HSE06 ΔSCF on r2SCAN geometries run on a-In–Ga–Zn–O with cation ratio In:Ga:Zn = 5:1:6, In atom (with a share of the trapped electrons; neighbours O at 2.10, 2.14 and 2.22 Å; nearest metal In at 2.98 Å; 3.08 Å from the defect) at interstitial H (charge -1; as a hydroxyl; nearest metals In at 2.6 Å, In at 2.6 Å, In at 2.6 Å, Ga at 2.7 Å and Zn at 2.9 Å) (remark: not checked against measurements; a learned potential made the glass; it may ionize in a larger cell; metals trap two of the electrons, and in HSE06 such forms are almost never as stable as charge +1; includes a lasting rearrangement of the glass; without the cell's charged background, about 0.2 eV higher per unit of positive charge) finished: In 3d BE shift vs. mean In BE of the defect-free film = -0.70 eV
LAK ΔSCF on r2SCAN geometries run on a-In–Ga–Zn–O with cation ratio In:Ga:Zn = 2:1:1, In atom (with a share of the trapped electrons; neighbours O at 2.06, 2.16 and 2.19 Å; nearest metal Ga at 2.66 Å; 1.88 Å from the defect) at an O vacancy holding one H (charge -1; as H on metal; the missing O was bonded to 1 In, 1 Ga and 1 Zn; nearest metals Ga at 1.5 Å, In at 1.9 Å, Zn at 2.4 Å, Ga at 3.4 Å and Ga at 3.6 Å) (remark: not checked against measurements; a learned potential made the glass; it may ionize in a larger cell; metals trap two of the electrons, and in HSE06 such forms are almost never as stable as charge +1; without the cell's charged background, about 0.2 eV higher per unit of positive charge) finished: In 3d BE shift vs. mean In BE of the defect-free film = -0.53 eV
HSE06 ΔSCF run on all-amorphous Al2O3-on-InGaZnO4 stack, added In atom (bonded to 4 O at 2.00 to 2.20 Å; 1.4 Å into the amorphous Al2O3 from the interface) at In on Al's site (charge 0; 1.4 Å into the amorphous Al2O3 from the interface) in a stack (remark: atoms' shifts narrowly missed their lab check; one small model of the interface; includes a wider rearrangement of the stack; atoms move off their sites; the band offset between the layers probably has the wrong sign) finished: In 3d BE shift (reference: mean peak position inside the amorphous InGaZnO4, defect absent) = 0.54 eV
HSE06 ΔSCF on r2SCAN geometries run on a-In–Ga–Zn–O with cation ratio In:Ga:Zn = 1:3:2, In atom (neighbours O at 2.07, 2.14, 2.14 and 2.21 Å; H at 1.84 Å; nearest metal Ga at 2.98 Å; 1.84 Å from the defect) at interstitial H (charge -1; as H on metal; nearest metals In at 1.8 Å, In at 2.3 Å, Ga at 2.4 Å, Ga at 2.7 Å and Ga at 3.1 Å) (remark: not checked against measurements; a learned potential made the glass; usually not the lowest form at this charge; includes a lasting rearrangement of the glass; without the cell's charged background, about 0.2 eV higher per unit of positive charge) finished: In 3d BE shift vs. mean In BE of the defect-free film = -0.18 eV
HSE06 ΔSCF on r2SCAN geometries run on bixbyite In2O3 (Ia-3), Ga on In's site next to a vacancy of In, charge -1, on the In site with 6 O at 2.13 to 2.23 Å, atom: In with 5 O at 2.05 to 2.22 Å, 3.4 Å from the defect (remark: such values missed their lab check, which had only other elements) finished: In 3d core-level shift relative to the same site in the perfect crystal = -0.19 eV, ΔEB(In 3d) relative to the perfect-crystal In site average = -0.17 eV
LAK ΔSCF on r2SCAN geometries run on a-In–Ga–Zn–O with cation ratio In:Ga:Zn = 3:1:1, In atom (neighbours O at 2.10, 2.21, 2.23, 2.35 and 2.40 Å; H at 1.81 Å; nearest metal Zn at 2.95 Å; 1.81 Å from the defect) at an O vacancy with one H 2.2 Å away (charge -1; as H on metal; the missing O was bonded to 2 In and 1 Zn; the metals nearest to the vacant site are In at 1.6 Å, Zn at 1.7 Å, In at 2.4 Å, Ga at 3.3 Å and In at 3.5 Å) (remark: not checked against measurements; a learned potential made the glass; it may ionize in a larger cell; metals trap two of the electrons, and in HSE06 such forms are almost never as stable as charge +1; without the cell's charged background, about 0.2 eV higher per unit of positive charge) finished: In 3d BE shift vs. mean In BE of the defect-free film = -0.16 eV
HSE06 ΔSCF on r2SCAN geometries run on low-density a-InGaZnO4 model with ρ = 5.24 g·cm⁻³, In atom (with a share of the trapped electrons; neighbours O at 2.10, 2.17, 2.20, 2.24 and 2.32 Å; nearest metal In at 2.86 Å; 1.98 Å from the defect) at an O vacancy with one H 2.6 Å away (charge -1; as H on metal; the missing O was bonded to 2 In and 2 Zn; the metals nearest to the vacant site are In at 1.6 Å, In at 2.0 Å, Zn at 2.2 Å, Zn at 2.3 Å and Ga at 3.4 Å) (remark: not checked against measurements; a learned potential made the glass; metals trap two of the electrons, and in HSE06 such forms are almost never as stable as charge +1; without the cell's charged background, about 0.2 eV higher per unit of positive charge) finished: In 3d BE shift vs. mean In BE of the defect-free film = -0.78 eV
HSE06 ΔSCF on r2SCAN geometries run on a-In–Ga–Zn–O with cation ratio In:Ga:Zn = 1:1:4, In atom (with a share of the trapped electrons; neighbours O at 2.13, 2.13 and 2.18 Å; nearest metal Ga at 2.65 Å; 3.42 Å from the defect) at interstitial H (charge -1; as a hydroxyl; nearest metals Zn at 2.5 Å, Zn at 2.7 Å, Zn at 2.8 Å, Zn at 2.8 Å and Ga at 3.0 Å) (remark: not checked against measurements; a learned potential made the glass; metals trap two of the electrons, and in HSE06 such forms are almost never as stable as charge +1; without the cell's charged background, about 0.2 eV higher per unit of positive charge) finished: In 3d BE shift vs. mean In BE of the defect-free film = 0.13 eV
LAK ΔSCF on r2SCAN geometries run on a-In–Ga–Zn–O with cation ratio In:Ga:Zn = 2:3:1, nearest metal to an H on metal at an O vacancy holding one H (charge -1; with two electrons trapped on metals) (remark: not checked against measurements; a learned potential made the glass; without the cell's charged background, about 0.2 eV higher per unit of positive charge; most sites are probably less stable than at charge +1) finished: mean shift in In 3d core-electron binding energy (ΔCEBE) across 5 sites where the atom is indium, measured from that element's average in the defect-free film = -0.09 eV, ΔEB(In 3d) relative to the In average in the defect-free film (minimum of 5 In sites) = -0.53 eV, In 3d core-level shift (CLS) from the mean In 3d BE of the defect-free film, maximum across the 5 sites that are In = 0.25 eV
LAK ΔSCF on r2SCAN geometries run on amorphous In-Zn oxide (In:Zn = 1:3), In atom (with a share of the trapped electrons; neighbours O at 2.14, 2.20, 2.21 and 2.38 Å; nearest metal Zn at 2.81 Å; 1.89 Å from the defect) at an O vacancy with one H 2.2 Å away (charge -1; as H on metal; the missing O was bonded to 1 In and 3 Zn; the metals nearest to the vacant site are Zn at 1.6 Å, In at 1.9 Å, Zn at 2.1 Å, Zn at 2.2 Å and Zn at 3.2 Å) (remark: not checked against measurements; a learned potential made the glass; the structure isn't a minimum in HSE06; it may ionize in a larger cell; metals trap two of the electrons, and in HSE06 such forms are almost never as stable as charge +1; without the cell's charged background, about 0.2 eV higher per unit of positive charge) finished: In 3d BE shift vs. mean In BE of the defect-free film = -0.52 eV
r2SCAN ΔSCF run on cubic InP (F-43m), substitutional Rh on the In site, charge +2, atom: In with 4 P at 2.55 to 2.65 Å, 4.1 Å from the defect (remark: such values missed their lab check, which had only other elements; one k-point can split like atoms by about 0.3 eV) finished: change in indium 3d binding energy from its perfect-crystal value = 0.39 eV, In 3d initial-state CLS vs. defect-free bulk = 0.46 eV, screening contribution to the In 3d binding-energy shift with respect to the pristine crystal = -0.07 eV
r2SCAN ΔSCF run on amorphous In-Zn oxide (In:Zn = 1:2), In atom (with a share of the trapped electrons; neighbours O at 2.14, 2.20, 2.22, 2.30 and 2.53 Å; nearest metal In at 2.93 Å; 2.17 Å from the defect) at an O vacancy holding one H (charge -1; as H on metal; the missing O was bonded to 2 In and 2 Zn; nearest metals In at 1.9 Å, Zn at 2.1 Å, Zn at 2.1 Å, In at 2.2 Å and Zn at 3.5 Å) (remark: not checked against measurements; a learned potential made the glass; it may ionize in a larger cell; metals trap two of the electrons, and in HSE06 such forms are almost never as stable as charge +1; without the cell's charged background, about 0.2 eV higher per unit of positive charge) finished: In 3d BE shift vs. mean In BE of the defect-free film = -0.78 eV
HSE06 ΔSCF on r2SCAN geometries run on a-InZnO (In:Zn = 2:1), In atom (with a share of the trapped electrons; neighbours O at 2.11, 2.17, 2.20, 2.27 and 2.34 Å; nearest metal In at 2.87 Å; 2.09 Å from the defect) at an O vacancy (charge 0; the missing O was bonded to 3 In; nearest metals In at 1.7 Å, In at 2.1 Å, In at 3.4 Å, In at 3.6 Å and In at 3.8 Å) (remark: not checked against measurements; a learned potential made the glass; it may ionize in a larger cell) finished: In 3d BE shift vs. mean In BE of the defect-free film = -0.71 eV
r2SCAN ΔSCF run on a-InGaO (In:Ga = 3:1), In atom (with a share of the trapped electrons; neighbours O at 2.15, 2.24, 2.29 and 2.29 Å; nearest metal In at 2.88 Å; 2.81 Å from the defect) at interstitial H (charge -1; as a hydroxyl; nearest metals In at 2.5 Å, Ga at 2.7 Å, In at 2.8 Å, In at 2.8 Å and In at 3.1 Å) (remark: not checked against measurements; a learned potential made the glass; metals trap two of the electrons, and in HSE06 such forms are almost never as stable as charge +1; without the cell's charged background, about 0.2 eV higher per unit of positive charge) finished: In 3d BE shift vs. mean In BE of the defect-free film = -0.45 eV
r2SCAN ΔSCF on HSE06 geometries run on amorphous SiO2 on amorphous InGaZnO4 (model 2), In atom (bonded to 6 O at 2.01 to 2.48 Å; 1.6 Å from the defect's centre; 2.5 Å into the amorphous InGaZnO4 from the interface) at a Ga vacancy with added H (charge 0; 1.3 Å into the amorphous InGaZnO4 from the interface) in a stack (remark: atoms' shifts narrowly missed their lab check; one small model of the interface; includes a wider rearrangement of the stack; atoms move off their sites) finished: In 3d chemical shift relative to the same atom in the absence of the defect = -0.77 eV
r2SCAN ΔSCF run on amorphous In-Ga oxide (In:Ga = 2:1), In atom (neighbours O at 2.09, 2.10, 2.12, 2.17 and 2.25 Å; nearest metal Ga at 3.03 Å; 2.55 Å from the defect) at an O vacancy (charge +2; the missing O was bonded to 3 In; nearest metals In at 2.3 Å, In at 2.6 Å, Ga at 2.9 Å, In at 3.3 Å and Ga at 3.4 Å) (remark: not checked against measurements; a learned potential made the glass; without the cell's charged background, about 0.2 eV higher per unit of positive charge) finished: In 3d BE shift vs. mean In BE of the defect-free film = 0.23 eV
HSE06 ΔSCF on r2SCAN geometries run on amorphous In-Ga-Zn oxide (In:Ga:Zn = 2:1:3), In atom (neighbours O at 2.04, 2.15, 2.22 and 2.24 Å; H at 1.78 Å; nearest metal Ga at 3.07 Å; 1.78 Å from the defect) at an O vacancy holding one H (charge -1; as H on metal; the missing O was bonded to 2 In and 1 Ga; nearest metals In at 1.9 Å, Ga at 1.9 Å, In at 2.4 Å, Zn at 2.6 Å and Zn at 3.3 Å) (remark: not checked against measurements; a learned potential made the glass; it may ionize in a larger cell; metals trap two of the electrons, and in HSE06 such forms are almost never as stable as charge +1; without the cell's charged background, about 0.2 eV higher per unit of positive charge) finished: In 3d BE shift vs. mean In BE of the defect-free film = -0.43 eV
HSE06 ΔSCF on r2SCAN geometries run on a-InGaO (In:Ga = 1:1), In atom (neighbours O at 2.05, 2.14, 2.20 and 2.42 Å; H at 1.74 Å; nearest metal Ga at 3.24 Å; 1.74 Å from the defect) at an O vacancy with one H 2.1 Å away (charge -1; as H on metal; the missing O was bonded to 2 In and 1 Ga; the metals nearest to the vacant site are Ga at 1.6 Å, In at 2.0 Å, In at 2.2 Å, In at 3.7 Å and Ga at 3.7 Å) (remark: not checked against measurements; a learned potential made the glass; it may ionize in a larger cell; metals trap two of the electrons, and in HSE06 such forms are almost never as stable as charge +1; without the cell's charged background, about 0.2 eV higher per unit of positive charge) finished: In 3d BE shift vs. mean In BE of the defect-free film = -0.14 eV
LAK ΔSCF on r2SCAN geometries run on a-In–Ga–Zn–O with cation ratio In:Ga:Zn = 1:2:1, In atom (neighbours O at 2.06, 2.09, 2.20 and 2.28 Å; H at 1.78 Å; nearest metal Ga at 3.04 Å; 1.78 Å from the defect) at an O vacancy with one H 3.9 Å away (charge -1; as H on metal; the missing O was bonded to 1 In and 2 Ga; the metals nearest to the vacant site are In at 1.4 Å, Ga at 1.7 Å, Zn at 2.2 Å, Ga at 2.8 Å and Zn at 3.6 Å) (remark: not checked against measurements; a learned potential made the glass; metals trap two of the electrons, and in HSE06 such forms are almost never as stable as charge +1; without the cell's charged background, about 0.2 eV higher per unit of positive charge) finished: In 3d BE shift vs. mean In BE of the defect-free film = 0.01 eV
r2SCAN ΔSCF run on amorphous In-Zn oxide (In:Zn = 1:1), In atom (with a share of the trapped electrons; neighbours O at 2.10, 2.13, 2.15 and 2.26 Å; nearest metal In at 2.67 Å; 4.56 Å from the defect) at interstitial H (charge -1; as a hydroxyl; nearest metals In at 2.6 Å, Zn at 2.6 Å, In at 2.6 Å, In at 2.9 Å and Zn at 2.9 Å) (remark: not checked against measurements; a learned potential made the glass; metals trap two of the electrons, and in HSE06 such forms are almost never as stable as charge +1; includes a lasting rearrangement of the glass; without the cell's charged background, about 0.2 eV higher per unit of positive charge) finished: In 3d BE shift vs. mean In BE of the defect-free film = -0.31 eV
HSE06 ΔSCF on r2SCAN geometries run on diamond-cubic Ge (Fd-3m), In–S complex (In_Ge–S_Ge), at the measured lattice, charge +1, atom: In with 3 Ge at 2.56 Å and 1 S at 2.68 Å, part of the defect (remark: such values missed their lab check, which had only other elements; one k-point can split like atoms by about 0.3 eV) finished: In 3d BE shift referenced to the indium-on-germanium defect with charge -1 = 1.02 eV
LAK ΔSCF on r2SCAN geometries run on a-InZnO (In:Zn = 5:1), In atom (neighbours O at 2.15, 2.16, 2.18, 2.23 and 2.45 Å; H at 1.82 Å; nearest metal Zn at 3.06 Å; 1.82 Å from the defect) at an O vacancy holding one H (charge -1; as H on metal; the missing O was bonded to 3 In; nearest metals In at 1.7 Å, In at 1.9 Å, In at 2.3 Å, Zn at 3.0 Å and In at 3.8 Å) (remark: not checked against measurements; a learned potential made the glass; it may ionize in a larger cell; metals trap two of the electrons, and in HSE06 such forms are almost never as stable as charge +1; without the cell's charged background, about 0.2 eV higher per unit of positive charge) finished: In 3d BE shift vs. mean In BE of the defect-free film = -0.34 eV
r2SCAN ΔSCF run on a-InZnO (In:Zn = 1:5), In atom (with a share of the trapped electrons; neighbours O at 2.14, 2.20, 2.33, 2.37 and 2.43 Å; nearest metal Zn at 2.90 Å; 1.94 Å from the defect) at an O vacancy (charge 0; the missing O was bonded to 2 In and 2 Zn; nearest metals Zn at 1.7 Å, In at 1.9 Å, In at 2.3 Å, Zn at 2.3 Å and Zn at 2.9 Å) (remark: not checked against measurements; a learned potential made the glass; it may ionize in a larger cell) finished: In 3d BE shift vs. mean In BE of the defect-free film = -0.37 eV
HSE06 ΔSCF on r2SCAN geometries run on a-In–Ga–Zn–O with cation ratio In:Ga:Zn = 1:1:2, In atom (with a share of the trapped electrons; neighbours O at 2.17, 2.19, 2.25, 2.43 and 2.57 Å; nearest metal Zn at 2.69 Å; 1.89 Å from the defect) at an O vacancy (charge 0; the missing O was bonded to 2 In and 2 Zn; nearest metals Zn at 1.6 Å, In at 1.9 Å, In at 2.4 Å, Zn at 2.6 Å and Ga at 3.3 Å) (remark: not checked against measurements; a learned potential made the glass) finished: In 3d BE shift vs. mean In BE of the defect-free film = -0.14 eV